First-principles data

Calculations on gaseous MoCl(PMe3) (name: chloro(trimethylphosphine)molybdenum) with ωB97M-V//ωB97X-D3(BJ) yield a Mo 4d share of the orbital emptied by vertical ionization of 52 %, a Mo 5s share of the orbital emptied by vertical ionization of 40 % and a root-mean-square radius of the orbital emptied by vertical ionization of 1.6 Å. Calculations on gaseous Mo(OH)4 (name: tetrahydroxomolybdenum) with ωB97M-V//ωB97X-D3(BJ) yield a Mo 4d share of the orbital emptied by vertical ionization of 67 %, a O 2p share of the orbital emptied by vertical ionization of 24 %, a share of the orbital emptied by vertical ionization that lies outside the free atoms' occupied shells of 5 % and a root-mean-square radius of the orbital emptied by vertical ionization of 1.4 Å. Calculations on gaseous Mo(NtBu)(OH)2 (name: (tert-butylimido)dihydroxomolybdenum) with ωB97M-V//ωB97X-D3(BJ) (remark: a ground state's spin is unsure) yield a Mo 4d share of the orbital emptied by vertical ionization of 70 %, a Mo 5s share of the orbital emptied by vertical ionization of 22 % and a root-mean-square radius of the orbital emptied by vertical ionization of 1.4 Å. With ωB97M-V//ωB97X-D3(BJ), we obtain for gaseous Mo(CO)3(PH3) (name: tricarbonyl(phosphine)molybdenum) a Mo 4d share of the orbital emptied by vertical ionization of 70 %, a O 2p share of the orbital emptied by vertical ionization of 16 %, a C 2p share of the orbital emptied by vertical ionization of 9 % and a root-mean-square radius of the orbital emptied by vertical ionization of 1.8 Å. With ωB97M-V//ωB97X-D3(BJ), we obtain for gaseous MoHCl3 (name: trichlorohydridomolybdenum) a Mo 4d share of the orbital emptied by vertical ionization of 70 %, a Cl 3p share of the orbital emptied by vertical ionization of 27 % and a root-mean-square radius of the orbital emptied by vertical ionization of 1.6 Å. With ωB97M-V//ωB97X-D3(BJ), we obtain for gaseous Mo(CO)4(PMe3) (name: tetracarbonyl(trimethylphosphine)molybdenum) a Mo 4d share of the orbital emptied by vertical ionization of 70 %, a O 2p share of the orbital emptied by vertical ionization of 16 %, a C 2p share of the orbital emptied by vertical ionization of 11 % and a root-mean-square radius of the orbital emptied by vertical ionization of 1.8 Å. With ωB97M-V//ωB97X-D3(BJ), we obtain for gaseous MoMeF (name: fluoro(methyl)molybdenum) a Mo 4d share of the orbital emptied by vertical ionization of 46 %, a Mo 5s share of the orbital emptied by vertical ionization of 39 %, a C 2p share of the orbital emptied by vertical ionization of 5 %, a share of the orbital emptied by vertical ionization that lies outside the free atoms' occupied shells of 5 % and a root-mean-square radius of the orbital emptied by vertical ionization of 1.6 Å. With ωB97M-V//ωB97X-D3(BJ), we obtain for gaseous Mo(C6H6)2 (name: bis(benzene)molybdenum) a Mo 4d share of the orbital emptied by vertical ionization of 85 %, a H 1s share of the orbital emptied by vertical ionization of 5 % and a root-mean-square radius of the orbital emptied by vertical ionization of 1.5 Å. Calculations on gaseous MoO(NMe2)2 (name: bis(dimethylamido)oxomolybdenum) with ωB97M-V//ωB97X-D3(BJ) yield a Mo 4d share of the orbital emptied by vertical ionization of 70 %, a Mo 5s share of the orbital emptied by vertical ionization of 21 % and a root-mean-square radius of the orbital emptied by vertical ionization of 1.5 Å. Calculations on gaseous Mo(C6H6) (name: (benzene)molybdenum) with ωB97M-V//ωB97X-D3(BJ) yield a Mo 4d share of the orbital emptied by vertical ionization of 92 % and a root-mean-square radius of the orbital emptied by vertical ionization of 1.4 Å. Calculations on gaseous Mo(cod)(CO)3 (name: tricarbonyl(1,5-cyclooctadiene)molybdenum) with ωB97M-V//ωB97X-D3(BJ) yield a Mo 4d share of the orbital emptied by vertical ionization of 67 %, a O 2p share of the orbital emptied by vertical ionization of 16 %, a C 2p share of the orbital emptied by vertical ionization of 14 % and a root-mean-square radius of the orbital emptied by vertical ionization of 1.8 Å. Calculations on gaseous MoCl(NCMe) (name: (acetonitrile)chloromolybdenum) with ωB97M-V//ωB97X-D3(BJ) (remark: a ground state's spin is unsure) yield a Mo 4d share of the orbital emptied by vertical ionization of 49 %, a Mo 5s share of the orbital emptied by vertical ionization of 44 % and a root-mean-square radius of the orbital emptied by vertical ionization of 1.6 Å.